First-principles data

amorphous mixed oxide of indium, gallium and zinc in the atomic proportions 2:3:1, O atom (of those within 4 Å) whose 1s level changes most at an O vacancy holding one H (charge +1) by HSE06 on r²SCAN geometries (remark: such values missed their lab check; a learned potential made the glass; some sites include a lasting rearrangement of the glass) → mean absolute ¹⁷O NQCC (C_Q) for the 3 sites with a first coordination shell of 2 In and 2 Ga 2.77 MHz, mean absolute ¹⁷O NQCC (C_Q) for the 5 sites with a first coordination shell of 1 In and 2 Ga 5.89 MHz, site-averaged ¹⁷O quadrupolar coupling magnitude abs(C_Q) over 4 sites bonded to 1 In, 1 Ga and 1 Zn 5.02 MHz
amorphous mixed oxide of indium, gallium and zinc in the atomic proportions 3:1:2, hydroxyl's O at interstitial H (charge -1; with two electrons trapped on metals) by LAK on r²SCAN geometries (remark: such values missed their lab check; a learned potential made the glass; most sites may ionize in a larger cell; some sites aren't minima in HSE06; some sites include a lasting rearrangement of the glass; most sites are probably less stable than at charge +1) → ¹⁷O C_Q magnitude (mean of 28 sites) 5.91 MHz, smallest absolute ¹⁷O quadrupole coupling constant C_Q among 28 sites 3.32 MHz, maximum absolute nuclear quadrupole coupling constant C_Q of oxygen-17 among 28 sites 7.52 MHz, 1σ scatter of absolute ¹⁷O C_Q values over 28 sites 0.90 MHz, mean absolute ¹⁷O NQCC (C_Q) for the 8 sites with a first coordination shell of 2 In and 1 Zn 6.07 MHz, mean absolute ¹⁷O NQCC (C_Q) for the 5 sites with a first coordination shell of 1 In and 1 Ga 6.77 MHz
amorphous mixed oxide of indium, gallium and zinc in the atomic proportions 3:2:1, hydroxyl's O at an O vacancy holding two H (charge +2) by LAK on r²SCAN geometries (remark: such values missed their lab check; a learned potential made the glass) → ¹⁷O C_Q magnitude (mean of 8 sites) 5.57 MHz, smallest absolute ¹⁷O quadrupole coupling constant C_Q among 8 sites 3.43 MHz, maximum absolute nuclear quadrupole coupling constant C_Q of oxygen-17 among 8 sites 7.79 MHz, 1σ scatter of absolute ¹⁷O C_Q values over 8 sites 1.33 MHz, mean absolute ¹⁷O NQCC (C_Q) for the 3 sites with a first coordination shell of 2 In and 1 Ga 5.22 MHz, mean absolute ¹⁷O NQCC (C_Q) for the 4 sites with a first coordination shell of 1 In and 1 Ga 6.36 MHz
amorphous InGaO_x (In/Ga = 1/1), hydroxyl's O at interstitial H (charge +1) by LAK on r²SCAN geometries (remark: such values missed their lab check; a learned potential made the glass; some sites include a lasting rearrangement of the glass) → site-averaged ¹⁷O quadrupolar coupling magnitude abs(C_Q) over 5 sites bonded to 3 In 5.24 MHz, mean absolute ¹⁷O NQCC (C_Q) for the 9 sites with a first coordination shell of 1 In and 1 Ga 5.86 MHz
amorphous InGaZnO4 (cooled at 270 K/ps), O atom (of those within 4 Å) whose 1s level changes most at an O vacancy holding one H (charge -1; with two electrons trapped on metals) by LAK on r²SCAN geometries (remark: such values missed their lab check; a learned potential made the glass; most sites may ionize in a larger cell; some sites aren't minima in HSE06; some sites include a lasting rearrangement of the glass; most sites are probably less stable than at charge +1) → ¹⁷O C_Q magnitude (mean of 26 sites) 3.79 MHz, smallest absolute ¹⁷O quadrupole coupling constant C_Q among 26 sites 2.09 MHz, maximum absolute nuclear quadrupole coupling constant C_Q of oxygen-17 among 26 sites 5.64 MHz, 1σ scatter of absolute ¹⁷O C_Q values over 26 sites 1.00 MHz, mean absolute ¹⁷O NQCC (C_Q) for the 3 sites with a first coordination shell of 1 Ga and 2 Zn 4.44 MHz, mean absolute ¹⁷O NQCC (C_Q) for the 4 sites with a first coordination shell of 1 In and 2 Ga 4.01 MHz
a-In2O3, O atom (of those within 4 Å) whose 1s level changes most at an O vacancy holding two H (charge 0) by HSE06 on r²SCAN geometries (remark: such values missed their lab check; a learned potential made the glass; some sites aren't minima in HSE06; some sites include a lasting rearrangement of the glass) → ¹⁷O C_Q magnitude (mean of 7 sites) 3.47 MHz, smallest absolute ¹⁷O quadrupole coupling constant C_Q among 7 sites 1.71 MHz, maximum absolute nuclear quadrupole coupling constant C_Q of oxygen-17 among 7 sites 5.79 MHz, 1σ scatter of absolute ¹⁷O C_Q values over 7 sites 1.31 MHz, site-averaged ¹⁷O quadrupolar coupling magnitude abs(C_Q) over 3 sites bonded to 3 In 4.53 MHz, site-averaged ¹⁷O quadrupolar coupling magnitude abs(C_Q) over 4 sites bonded to 4 In 2.68 MHz
amorphous InZnO_x (In/Zn = 1/5), hydroxyl's O at interstitial H (charge +1) by DFT (r2SCAN) (remark: such values missed their lab check; a learned potential made the glass; some sites include a lasting rearrangement of the glass) → ¹⁷O C_Q magnitude (mean of 27 sites) 4.83 MHz, smallest absolute ¹⁷O quadrupole coupling constant C_Q among 27 sites 2.77 MHz, maximum absolute nuclear quadrupole coupling constant C_Q of oxygen-17 among 27 sites 7.12 MHz, 1σ scatter of absolute ¹⁷O C_Q values over 27 sites 1.34 MHz, mean absolute ¹⁷O NQCC (C_Q) for the 6 sites with a first coordination shell of 1 In and 2 Zn 4.49 MHz, site-averaged ¹⁷O quadrupolar coupling magnitude abs(C_Q) over 19 sites bonded to 3 Zn 4.95 MHz
amorphous mixed oxide of indium, gallium and zinc in the atomic proportions 5:1:6, O atom (of those within 4 Å) whose 1s level changes most at interstitial H (charge -1) by HSE06 on r²SCAN geometries (remark: such values missed their lab check; a learned potential made the glass; some sites include a lasting rearrangement of the glass; most sites probably have a lower form) → ¹⁷O C_Q magnitude (mean of 28 sites) 3.34 MHz, smallest absolute ¹⁷O quadrupole coupling constant C_Q among 28 sites 1.14 MHz, maximum absolute nuclear quadrupole coupling constant C_Q of oxygen-17 among 28 sites 5.81 MHz, 1σ scatter of absolute ¹⁷O C_Q values over 28 sites 1.22 MHz, mean absolute ¹⁷O NQCC (C_Q) for the 5 sites with a first coordination shell of 1 In and 3 Zn 2.75 MHz
a-Ga2O3, hydroxyl's O at interstitial H (charge -1; with two electrons trapped on metals) by LAK on r²SCAN geometries (remark: such values missed their lab check; a learned potential made the glass; some sites may ionize in a larger cell; most sites include a lasting rearrangement of the glass) → ¹⁷O C_Q magnitude (mean of 34 sites) 6.31 MHz, smallest absolute ¹⁷O quadrupole coupling constant C_Q among 34 sites 3.99 MHz, maximum absolute nuclear quadrupole coupling constant C_Q of oxygen-17 among 34 sites 7.88 MHz, 1σ scatter of absolute ¹⁷O C_Q values over 34 sites 1.08 MHz, site-averaged ¹⁷O quadrupolar coupling magnitude abs(C_Q) over 29 sites bonded to 2 Ga 6.40 MHz, site-averaged ¹⁷O quadrupolar coupling magnitude abs(C_Q) over 3 sites bonded to 3 Ga 5.12 MHz
amorphous mixed oxide of indium, gallium and zinc in the atomic proportions 1:1:2, O atom (of those within 4 Å) whose 1s level changes most at an O vacancy holding one H (charge -1; with two electrons trapped on metals) by DFT (r2SCAN) (remark: such values missed their lab check; a learned potential made the glass; most sites may ionize in a larger cell; some sites include a lasting rearrangement of the glass; most sites are probably less stable than at charge +1) → ¹⁷O C_Q magnitude (mean of 29 sites) 3.54 MHz, smallest absolute ¹⁷O quadrupole coupling constant C_Q among 29 sites 1.13 MHz, maximum absolute nuclear quadrupole coupling constant C_Q of oxygen-17 among 29 sites 5.41 MHz, 1σ scatter of absolute ¹⁷O C_Q values over 29 sites 1.24 MHz, mean absolute ¹⁷O NQCC (C_Q) for the 3 sites with a first coordination shell of 1 Ga and 2 Zn 3.92 MHz, mean absolute ¹⁷O NQCC (C_Q) for the 3 sites with a first coordination shell of 1 Ga and 3 Zn 2.76 MHz
amorphous mixed oxide of indium, gallium and zinc in the atomic proportions 1:3:2, O atom (of those within 4 Å) whose 1s level changes most at an O vacancy (charge +2) by HSE06 on r²SCAN geometries (remark: such values missed their lab check; a learned potential made the glass; some sites include a lasting rearrangement of the glass) → mean absolute ¹⁷O NQCC (C_Q) for the 5 sites with a first coordination shell of 1 In and 2 Ga 6.06 MHz, site-averaged ¹⁷O quadrupolar coupling magnitude abs(C_Q) over 6 sites bonded to 1 In, 2 Ga and 1 Zn 2.75 MHz, site-averaged ¹⁷O quadrupolar coupling magnitude abs(C_Q) over 3 sites bonded to 1 In, 1 Ga and 1 Zn 5.68 MHz, site-averaged ¹⁷O quadrupolar coupling magnitude abs(C_Q) over 3 sites bonded to 1 In, 1 Ga and 2 Zn 3.19 MHz
amorphous InGaO_x (In/Ga = 1/5), hydroxyl's O at interstitial H (charge -1; with two electrons trapped on metals) by HSE06 on r²SCAN geometries (remark: such values missed their lab check; a learned potential made the glass; some sites may ionize in a larger cell; some sites aren't minima in HSE06; most sites include a lasting rearrangement of the glass; most sites are probably less stable than at charge +1) → mean absolute ¹⁷O NQCC (C_Q) for the 12 sites with a first coordination shell of 1 In and 1 Ga 6.37 MHz, mean absolute ¹⁷O NQCC (C_Q) for the 3 sites with a first coordination shell of 1 In and 2 Ga 6.33 MHz
amorphous GaZnO_x (Ga/Zn = 1/2), O atom (of those within 4 Å) whose 1s level changes most at an O vacancy (charge 0) by HSE06 on r²SCAN geometries (remark: such values missed their lab check; a learned potential made the glass; some sites include a lasting rearrangement of the glass) → mean absolute ¹⁷O NQCC (C_Q) for the 5 sites with a first coordination shell of 1 Ga and 3 Zn 3.45 MHz, site-averaged ¹⁷O quadrupolar coupling magnitude abs(C_Q) over 8 sites bonded to 4 Zn 2.51 MHz
amorphous mixed oxide of indium, gallium and zinc in the atomic proportions 1:3:6, O atom (of those within 4 Å) whose 1s level changes most at interstitial H (charge -1) by DFT (r2SCAN) (remark: such values missed their lab check; a learned potential made the glass; some sites include a lasting rearrangement of the glass; most sites probably have a lower form) → ¹⁷O C_Q magnitude (mean of 32 sites) 3.81 MHz, smallest absolute ¹⁷O quadrupole coupling constant C_Q among 32 sites 1.25 MHz, maximum absolute nuclear quadrupole coupling constant C_Q of oxygen-17 among 32 sites 5.79 MHz, 1σ scatter of absolute ¹⁷O C_Q values over 32 sites 1.20 MHz, mean absolute ¹⁷O NQCC (C_Q) for the 5 sites with a first coordination shell of 2 Ga and 1 Zn 4.72 MHz, mean absolute ¹⁷O NQCC (C_Q) for the 9 sites with a first coordination shell of 1 Ga and 2 Zn 4.58 MHz
amorphous InZnO_x (In/Zn = 2/1), hydroxyl's O at interstitial H (charge +1) by LAK on r²SCAN geometries (remark: such values missed their lab check; a learned potential made the glass; some sites aren't minima in HSE06; some sites include a lasting rearrangement of the glass) → ¹⁷O C_Q magnitude (mean of 32 sites) 5.47 MHz, smallest absolute ¹⁷O quadrupole coupling constant C_Q among 32 sites 3.28 MHz, maximum absolute nuclear quadrupole coupling constant C_Q of oxygen-17 among 32 sites 7.60 MHz, 1σ scatter of absolute ¹⁷O C_Q values over 32 sites 0.97 MHz, site-averaged ¹⁷O quadrupolar coupling magnitude abs(C_Q) over 5 sites bonded to 2 In 5.25 MHz, mean absolute ¹⁷O NQCC (C_Q) for the 10 sites with a first coordination shell of 2 In and 1 Zn 5.16 MHz
amorphous Ga-Zn oxide (Ga:Zn = 1:1), O atom (of those within 4 Å) whose 1s level changes most at an O vacancy (charge 0) by HSE06 on r²SCAN geometries (remark: such values missed their lab check; a learned potential made the glass; some sites include a lasting rearrangement of the glass) → site-averaged ¹⁷O quadrupolar coupling magnitude abs(C_Q) over 4 sites bonded to 3 Ga 5.74 MHz, mean absolute ¹⁷O NQCC (C_Q) for the 6 sites with a first coordination shell of 1 Ga and 2 Zn 5.17 MHz, mean absolute ¹⁷O NQCC (C_Q) for the 5 sites with a first coordination shell of 1 Ga and 3 Zn 2.98 MHz
amorphous In-Zn oxide (In:Zn = 5:1), O atom (of those within 4 Å) whose 1s level changes most at an O vacancy (charge +2) by HSE06 on r²SCAN geometries (remark: such values missed their lab check; a learned potential made the glass; some sites aren't minima in HSE06; some sites include a lasting rearrangement of the glass) → ¹⁷O C_Q magnitude (mean of 34 sites) 3.37 MHz, smallest absolute ¹⁷O quadrupole coupling constant C_Q among 34 sites 1.22 MHz, maximum absolute nuclear quadrupole coupling constant C_Q of oxygen-17 among 34 sites 6.99 MHz, 1σ scatter of absolute ¹⁷O C_Q values over 34 sites 1.41 MHz, mean absolute ¹⁷O NQCC (C_Q) for the 4 sites with a first coordination shell of 2 In and 1 Zn 3.75 MHz, site-averaged ¹⁷O quadrupolar coupling magnitude abs(C_Q) over 7 sites bonded to 3 In 5.17 MHz
amorphous GaZnO_x (Ga/Zn = 1/5), O atom (of those within 4 Å) whose 1s level changes most at an O vacancy holding two H (charge 0) by HSE06 on r²SCAN geometries (remark: such values missed their lab check; a learned potential made the glass; most sites include a lasting rearrangement of the glass) → ¹⁷O C_Q magnitude (mean of 8 sites) 3.92 MHz, smallest absolute ¹⁷O quadrupole coupling constant C_Q among 8 sites 1.38 MHz, maximum absolute nuclear quadrupole coupling constant C_Q of oxygen-17 among 8 sites 5.53 MHz, 1σ scatter of absolute ¹⁷O C_Q values over 8 sites 1.41 MHz, mean absolute ¹⁷O NQCC (C_Q) for the 3 sites with a first coordination shell of 1 Ga and 2 Zn 4.75 MHz, site-averaged ¹⁷O quadrupolar coupling magnitude abs(C_Q) over 3 sites bonded to 3 Zn 4.50 MHz